Calculated properties

Formula, Space group, System, Theory, Result
Sr2PdCoSi2, P-4m2, -, MS-PBEl, volume 25.0 Å³/atom
monoclinic Pt₃PdGe₄, "Pm, No. 6", at the lattice parameters of Pt₃NiGe₄, DFT (PBEsol), bulk modulus 198 GPa
tetragonal Ta₂Ir₅RuC₄, "I4/mmm, No. 139", -, DFT (PBEsol), density of states within about 0.4 eV of the Fermi level 0.403 states/eV per atom
Ni3Si, Pm-3m, -2% biaxial strain in the (110) plane, MS-PBEl, volume 10.1 Å³/atom
LiIn3P2Te2, P-4m2, -, N12, elastic constant C33 55.09 GPa; elastic constant C44 14.98 GPa; Poisson's ratio (Hill average) 0.313; longitudinal speed of sound in a polycrystal 3.643 km/s; transverse speed of sound in a polycrystal 1.899 km/s; elastic Debye temperature 207.5 K
rhombohedral NaYSSe, "R3m, No. 160", -, DFT (PBEsol), electron effective mass 0.51 m_e
tetragonal NiPd₂Fe, "P4/mmm, No. 123", ε_biax = +1% in the (001) plane, DFT-LDA, orbital moment of the most magnetic element 0.098 μB
Ag2Al2S3Te, C2, -, HSE06 hybrid DFT, formation energy -0.77 eV/atom